Calculated properties

W-substituted SrTiO3 perovskite (1 W replacing Ti, 1 Sr vacancy, 4-f.u. cell), lowest-energy configuration found, zero stress, space group P1, pseudocubic axes a ≤ b ≤ c, single-domain response at 0 K and constant strain
functional: LDA
remark: the same calculation in r2SCAN+rVV10 missed its lab check; the cell is polar, so this may be a frozen ferroelectric's response; omits the quantum motion that keeps real SrTiO3 non-polar
lowest principal static permittivity: 58.7
middle principal static permittivity: 160
highest principal static permittivity: 232